- reaction CH3OH* → CH3* + OH* on Rh(111) precovered with 1.9 (MeCp) per nm², 1.57 nm² cell: r2SCAN+rVV10//rev-vdW-DF2 (remark: the same calculation in rev-vdW-DF2 missed its lab check on clean surfaces' barriers; the slab's lower magnetic state isn't used) activation barrier from the adsorbed reactant 1.97 eV, reverse activation barrier from the separately adsorbed products 2.37 eV, energy of the transition state relative to the gas-phase reactant 1.38 eV
- rutile TiO2 (P42/mnm), Ni on Ti's site, charge -1, spin 1/2, about C2h symmetry, nucleus: Ni with 6 O at 1.91 to 2.05 Å, part of the defect and with the most spin: HSE06 (remark: transition-metal guests' couplings missed their lab check; much of the isotropic part may be the PAW potential's error; the orbital term is left out, and may be large) principal ⁶¹Ni hyperfine value (smallest in size) -96.1 MHz, principal ⁶¹Ni hyperfine value (middle in size) 106 MHz, principal ⁶¹Ni hyperfine value (largest in size) 133 MHz, core-polarization part of the isotropic ⁶¹Ni hyperfine coupling 96.7 MHz
- 4H-SiC (P63mc), As–Sc defect pair (As(Si)–Sc(Si)), 4H polytype, charge +1, spin 1/2, on the hexagonal site of Si and the quasi-cubic site of Si, about Cs symmetry, nucleus: Si with 4 C at 1.87 to 1.89 Å, 4.5 Å from the atom with the most spin, mean of 2 alike: r2SCAN on HSE06 geometries (remark: the isotropic part lacks core polarization) isotropic ²⁹Si hyperfine coupling a -6.57 MHz, axial ²⁹Si hyperfine coupling b (A∥ = a + 2b) -2.54 MHz
- α-quartz SiO2(0001) with 9.7 F per nm², etch step (*O)2SiF2 + HF(g) + NH3(g) → (*O)SiF3 + *OH + NH3(g) (HF breaking the Si-O back bond, with NH3 as the proton's relay), 1.44 nm² cell: transition-state theory on HSE06-D3(BJ)//r2SCAN+rVV10 with a ωB97M-V cluster correction (remark: r2SCAN+rVV10 missed its lab check on barriers; a barrierless path may exist; a higher saddle may lie on the way; the products lie above the transition state; the saddle covers only a later part of the step) log10 of the rate constant of crossing the barrier in s⁻¹ (from the start of the path, 25 °C) 9.9, log10 of the rate constant of crossing the barrier in s⁻¹ (from the start of the path, 250 °C) 11.1, log10 of the rate constant of crossing the barrier in s⁻¹ (from the start of the path, 600 °C) 11.8
- S adsorbed on clean Mo(211), coverage 12.4 nm⁻², 0.97 nm² cell: r2SCAN+rVV10 (remark: a rebuilt layer, which a real surface needn't reach; r2SCAN+rVV10's magnetism here may be an artefact) number of broken back bonds in the cell 8
- bare monoclinic ZrO2(-111), Cl atom (in Cl3Si; bonded to Si) of the adsorbed product of the step SiCl3* → SiCl2* + Cl* (earlier: Si2Cl6 dissociates at its bond to SiCl3; SiCl3 = trichlorosilyl), coverage 0.75 per nm²: HSE06 ΔSCF on r2SCAN+rVV10 geometries (remark: not checked against measurements; the product may have lower forms) core-level Cl 2p3/2 binding-energy shift (relative to Cl bonded to Si in gaseous Si2Cl6) -2.65 eV
- SiO2/Si0.5Ge0.5(001) strained to Si, Si dangling bond (backed by two Si and one Ge, a model of the Pb1 centre) near the interface, 1.0 Å into the Si0.5Ge0.5 from interface 1, total charge 0, reaction: Si• + HF → Si-F + H: HISS (remark: one path at one site in one model; not checked against measurements) reaction energy from separated reactants to separated products 0.49 eV
- amorphous In-Ga-Zn oxide (In:Ga:Zn = 4:1:1), O atom (bonded to 1 In, 1 Ga and 1 Zn; to 1 In, 2 Ga and 1 Zn without the defect; 2.37 Å from the defect) at an O vacancy (charge +2; the missing O was bonded to 2 In, 1 Ga and 1 Zn; nearest metals Zn at 2.2 Å, Ga at 2.3 Å, In at 2.5 Å, In at 2.5 Å and Ga at 3.2 Å): r²SCAN (remark: such values missed their lab check; a learned potential made the glass; includes a lasting rearrangement of the glass) quadrupole coupling C_Q of ¹⁷O 3.40 MHz, field-gradient asymmetry η 0.64
- Co diffusion along the Σ27 (115)[1-10] symmetric tilt grain boundary in fcc Cu: RPBE (remark: the same calculation in r2SCAN missed its lab check; may depend on the cell's width) activation energy in the easiest direction minus the bulk's -0.63 eV, activation energy in the easiest direction minus the bulk's, plus the segregation energy -0.60 eV
- gaseous Nb(O)Et3, name: triethyloxoniobium: binary-encounter-Bethe (BEB) theory on Hartree-Fock orbitals with an ωB97M-V threshold (remark: not checked against measurements) total electron-impact ionization cross section at 70 eV 22.7 Å², total electron-impact ionization cross section at 100 eV 22.2 Å², total electron-impact ionization cross section at 200 eV 17.7 Å², total electron-impact ionization cross section at 500 eV 10.4 Å², total electron-impact ionization cross section at 1000 eV 6.33 Å²
- Nb4N3 (I4/mmm), Y on Nb's site, the lowest of the inequivalent sites: RPBE on r2SCAN geometries (remark: not checked against measurements) solution energy (against bulk Y and bulk Nb) -0.37 eV
- reaction cyclo[C(CH2)CCHCHCH]* → cyclo[CCCHCHCH]* + CH2* on Si-terminated ZrSi2(021) (axes c < a < b): RPBE//rev-vdW-DF2 (remark: not checked against measurements) reaction energy (each species adsorbed separately) 0.10 eV
- H/Si(100)-(2×1) with one H at each end of every dimer, reaction Si-H* + Zr(NEtMe)4 → Si-NEtMe* + ZrH(NEtMe)3 (ligand's swap with surface hydrogen), 1.18 nm² cell: HSE06-D3(BJ)//r2SCAN+rVV10 (remark: not checked against measurements; crowded by its periodic images; the saddle covers only part of the step) activation barrier (from the adsorbed state) 0.92 eV, transition-state energy (relative to the separated reactants) -0.11 eV, reverse barrier (from the adsorbed products) 0.65 eV
- amorphous oxide with a metal composition of In:Ga:Zn = 2:1:3, O atom (bonded to 1 In, 1 Ga and 2 Zn; to 1 Ga and 2 Zn without the defect; 2.92 Å from the defect) at an O vacancy (charge +2; the missing O was bonded to 1 Ga and 2 Zn; nearest metals Zn at 2.0 Å, Ga at 2.4 Å, Zn at 2.7 Å, Zn at 2.8 Å and Ga at 3.3 Å): LAK on r2SCAN geometries (remark: such values missed their lab check; a learned potential made the glass; includes a lasting rearrangement of the glass) quadrupole coupling C_Q of ¹⁷O -2.23 MHz
- amorphous ternary oxide containing indium and zinc in a mole ratio of 5 to 1, O atom (bonded to 4 In at 2.14 to 2.29 Å), defect-free, quenched sample 4: LAK on r2SCAN geometries (remark: such values missed their lab check; a learned potential made the glass) quadrupole coupling C_Q of ¹⁷O 1.70 MHz
- B-Ta2O5 (C2/c), B on O's site, on the 8f site with 2 Ta neighbours at a mean 1.92 Å: r²SCAN (remark: this charge state isn't settled) Bader charge of the B atom (defect charge -1) 0.02 e
- amorphous oxide with a metal composition of In:Ga:Zn = 2:1:2, Zn atom (bonded to 4 O; 3.93 Å from the defect) at interstitial H (charge -1; as a hydroxyl; nearest metals In at 2.7 Å, Zn at 2.7 Å, Zn at 2.7 Å, Ga at 2.9 Å and Zn at 3.0 Å): HSE06 on r2SCAN geometries (remark: such values missed their lab check; a learned potential made the glass; metals trap two of the electrons, and in HSE06 such forms are almost never as stable as charge +1; includes a lasting rearrangement of the glass) quadrupole coupling C_Q of ⁶⁷Zn -27.4 MHz
- amorphous ternary oxide containing indium and zinc in a mole ratio of 1 to 3, O atom (bonded to 4 Zn; 3.40 Å from the defect) at an O vacancy (charge +2; the missing O was bonded to 4 Zn; nearest metals Zn at 1.9 Å, Zn at 2.1 Å, Zn at 2.4 Å, Zn at 2.9 Å and Zn at 2.9 Å): LAK on r2SCAN geometries (remark: such values missed their lab check; a learned potential made the glass) quadrupole coupling C_Q of ¹⁷O 1.73 MHz
- gaseous In(OAc), name: (acetato)indium: G0W0@ωB97X-D3(BJ)//ωB97X-D3(BJ) (remark: not checked against measurements) binding energy of occupied level 8 (counted from the highest, with levels of like energy grouped) 15.8 eV, binding energy of occupied level 9 (counted from the highest, with levels of like energy grouped) 18.0 eV, binding energy of occupied level 10 (counted from the highest, with levels of like energy grouped) 24.0 eV, binding energy of occupied level 11 (counted from the highest, with levels of like energy grouped) 24.3 eV, binding energy of occupied level 12 (counted from the highest, with levels of like energy grouped) 24.5 eV, binding energy of occupied level 13 (counted from the highest, with levels of like energy grouped) 29.7 eV
- W(110) (clean surface), surface W atom (bonded to 10 W, and to Cl of the adsorbate; level with the adsorbate-free surface's top heavy atom; one of 7 alike) beside reacted WCl6 (split into Cl4W (on W) and 2 × Cl (on W)), coverage 0.88 per nm²: PBEsol ΔSCF on r2SCAN+rVV10 geometries (remark: its lab check passed, but had no case like this; other products may be lower) core-level W 4f7/2 binding energy (from the Fermi level, calibrated to one measured line) 31.26 eV, core-level W 4f7/2 binding-energy shift (relative to the substrate's own line) -0.13 eV
- 2H-MoS2 (P63/mmc) with 6.25% of the S atoms replaced by Te (2.3×10²¹ cm⁻³), bulk layered crystal, periodic array of neutral dopants, at the undoped r2SCAN+rVV10 lattice, no spin-orbit coupling: HSE06 on r2SCAN+rVV10 geometries (remark: not checked against measurements) number of free carriers per dopant in the host's bands 0.00, theoretical band gap of the undoped host 1.489 eV
- amorphous Ga-Zn oxide (Ga:Zn = 5:1), O atom (bonded to 3 Ga; 3.46 Å from the defect) at an O vacancy holding two H (charge +2; as one H on metal and a hydroxyl; the missing O was bonded to 2 Ga and 1 Zn; nearest metals Ga at 1.8 Å, Ga at 2.1 Å, Zn at 2.5 Å, Ga at 2.9 Å and Ga at 3.1 Å): LAK on r2SCAN geometries (remark: such values missed their lab check; a learned potential made the glass) quadrupole coupling C_Q of ¹⁷O 5.01 MHz
- Hf2Si2O5N2 in the amorphous state, reaction Hf-O + NH3 → Hf-NH2 + H-O of one molecule with one Hf-O bond, lowest found in a search over such bonds: PBE0-D3(BJ) on r2SCAN+rVV10 geometries (remark: the same calculation in r2SCAN+rVV10 missed its lab check on reaction energies; a learned potential made the glass; the search is unsure in glasses with a metal; the attacked bond doesn't fully break) reaction energy (from the free gas and the empty glass, negative if favourable) -1.55 eV
- Al3Nb (I4/mmm), diffusion of interstitial S, at the highest saddle for diffusion within the (001) plane, S next to 4 Al and 2 Nb, host Al displaced off the lattice sites: r²SCAN shortest S-Al distance 2.08 Å, shortest S-Nb distance 2.49 Å, distance of S from the nearest ideal Al site (a vacated one) 1.36 Å, length of S's hop 1.52 Å
- amorphous ternary oxide containing indium and zinc in a mole ratio of 2 to 1, O atom (bonded to 3 In; 3.96 Å from the defect) at an O vacancy with one H 4.4 Å away (charge -1; as H on metal; the missing O was bonded to 2 In and 2 Zn; the metals nearest to the vacant site are In at 1.8 Å, In at 2.0 Å, Zn at 2.2 Å, Zn at 3.2 Å and In at 3.5 Å): r²SCAN (remark: not checked against measurements; a learned potential made the glass; the structure isn't a minimum in HSE06; it may ionize in a larger cell; metals trap two of the electrons, and in HSE06 such forms are almost never as stable as charge +1; without the cell's charged background, about 0.2 eV higher per unit of positive charge; with the core hole its sign may differ) initial-state O 1s binding-energy shift (relative to its element's mean in the defect-free film) 0.54 eV, initial-state O 1s binding-energy shift (relative to the same atom without the defect) -0.04 eV
- uncovered (100) face of Si0.5Ge0.5, reconstructed into asymmetric dimers with primitive (2×2) periodicity, surface Si atom (bonded to 3 Ge, and to O of the adsorbate; 0.5 Å below the adsorbate-free surface's top heavy atom) beside intact adsorbed MoO2Cl2, coverage 0.82 per nm²: HSE06 ΔSCF on r2SCAN+rVV10 geometries (remark: its lab check passed, but had no case like this; one random arrangement of the alloy; at best metastable, as a reacted form is lower) core-level Si 2p3/2 binding energy (from the vacuum level of the adsorbate-free surface, calibrated to one measured line) 104.98 eV, core-level Si 2p3/2 binding-energy shift (relative to the substrate's own line) 0.76 eV
- reaction [TaO(H3SiO4)(OH)3(H2O)]⁻ + H4SiO4 ⇌ [Ta(H3SiO4)2(OH)4]⁻ + H2O in aqueous solution, ligand, in any protonation state: silicate: r2SCAN-D4/SMD//B3LYP-D4 with 12 explicit outer waters (remark: not checked against measurements, and ωB97M-V/SMD's mean absolute error on binding constants is 2.5 log units) log10 of the equilibrium constant at 25 °C 4.2
- pristine GaAs(110), surface As atom (bonded to H and 3 Ga; 0.4 Å below the adsorbate-free surface's top heavy atom) beside the adsorbed product of the step H2 → H* + H* (H2 dissociates at a bond to H), coverage 0.74 per nm²: PBEsol ΔSCF on r2SCAN+rVV10 geometries (remark: its lab check passed, but had no case like this; its calibration, in a metal, may not carry over; the product may have lower forms) core-level As 3d5/2 binding energy (from the vacuum level of the adsorbate-free surface, calibrated to one measured line) 46.37 eV
- cassiterite (SnO2), Cd incorporated on the Sn sublattice, charge -1, spin 1/2, about C2h symmetry, nucleus: Sn with 6 O at 1.99 to 2.08 Å, 2.04 Å from the atom with the most spin, mean of 2 alike: PBEsol on HSE06 geometries net spin on the atom (in its Voronoi cell) -0.001 electrons
- gas-phase dissociative electron attachment e⁻ + SbMe2(OiPr) → SbMe(OiPr) + CH3⁻: B2GP-PLYP-D3(BJ)//ωB97X-D3(BJ) (remark: not checked against measurements) thermochemical threshold energy at 0 K 2.49 eV
- beta-Si3N4 (0001) (clean surface), F atom (bonded to Si of the surface; F-surface Si 1.61 Å) of reacted MoF6 (split into F3Mo (on N) and 3 × F (on Si)), coverage 0.67 per nm²: HSE06 ΔSCF on r2SCAN+rVV10 geometries (remark: its lab check passed, but had no case like this; the surface is metastable, as it has a lower form; other products may be lower) core-level F 1s binding energy (from the vacuum level of the adsorbate-free surface, calibrated to one measured line) 691.97 eV
- Ir(111) (clean surface), surface Ir atom (bonded to 9 Ir, and to O of the adsorbate; 0.1 Å above the adsorbate-free surface's top heavy atom; one of 4 alike) beside the adsorbed product of the step MoO2Cl2 → MoOCl2* + O*, coverage 0.98 per nm²: PBEsol ΔSCF on r2SCAN+rVV10 geometries (remark: its lab check passed, but had no case like this; the product may have lower forms) core-level Ir 4f7/2 binding energy (from the Fermi level, calibrated to one measured line) 60.59 eV, core-level Ir 4f7/2 binding-energy shift (relative to the substrate's own line) -0.21 eV